First-principles data

Compound, Case, Functional, Zero-point correction to the reaction energy (to the separated products) [eV]
otherwise H-terminated Si(110), "reaction BH2* + H* → BH* + H2(g) (elimination from an adsorbed fragment; the group's H leaves with the other site's H, and its B atom bonds to that site) at two bonded surface atoms (Si-BH2 and Si-H), in-plane supercell area of 1.25 nm²", r2SCAN+rVV10, -0.18